Compound, Symmetry, Functional, Bulk modulus K [GPa]
intermetallic TiTaWAl9, "Fmm2, No. 42", MACE-MPA-0 (machine-learned potential), 154
titanium arsenide, "F-43m, No. 216", r2SCAN meta-GGA, 80